First-principles data

Br/Si(100)-(2×1) with Br-Si-Si-Br dimers, etch step (*Si)2(*SiBr)SiBr + NH3(g) → (*Si)2(*SiBr)Si(NH2) + HBr(g) (NH3 replacing Br), 1.18 nm² cell
functional: r2SCAN+rVV10
shift in the out-of-plane dipole per cell relative to the pre-step surface (positive toward vacuum, after reaction and loss of any volatile product): 0.13 e Å

OH/NH-terminated β-Si3N4(0001) (6.0 and 6.0 nm⁻², respectively), reaction O-H* + Si2Cl6 → O-Si(SiCl3)Cl2* + HCl (first ligand exchange; SiCl3 = trichlorosilyl), 1.50 nm² cell
functional: r2SCAN+rVV10
shift in the cell's dipole toward the vacuum after the step and purge of any gaseous product, referenced to the pre-step surface: 0.11 e Å

SiO2(101) surface in the α-cristobalite phase with a silanol number of 4.9 OH/nm² (single silanols), etch step (*O)SiF3 + HF(g) + MeOH(g) → *OH + CH3OH(g) + SiF4(g) (HF breaking the last Si-O back bond, with MeOH as the proton's relay; once the site has reacted with 2 HF), 1.63 nm² cell
functional: r2SCAN+rVV10
shift in the out-of-plane dipole per cell relative to the pre-step surface (positive toward vacuum, after reaction and loss of any volatile product): 0.27 e Å

hydrogen-terminated Si(001)-2×1 surface, reaction GeCl4(g) + H* → GeCl3* + HCl(g) (exchange with a surface group; the two bonds swap partners) at a surface Ge atom next to Si, 2.36 nm² cell
functional: r2SCAN+rVV10
shift in the cell's dipole toward the vacuum after the step and purge of any gaseous product, referenced to the pre-step surface: -0.43 e Å

adsorbate-free AlAs(110), reaction Zn (adatom) + Al (top layer) → Zn (top layer) + Al (adatom) (incorporation of an adatom), 1.36 nm² cell
functional: r2SCAN+rVV10
change in the cell's outward dipole (with Zn in the top layer, and the Al atom that it displaced as an adatom nearby, from the slab with Zn as an adatom): 0.00 e Å